AgAlP2Se6 monolayer with the CuInP2S6 prototype structure, in a form with no polar shift, on its own relaxed lattice by DFT-r2SCAN (remark: not checked against measurements; it has no polar well) -> energy relative to the polar form -0.01 meV per 10-atom cell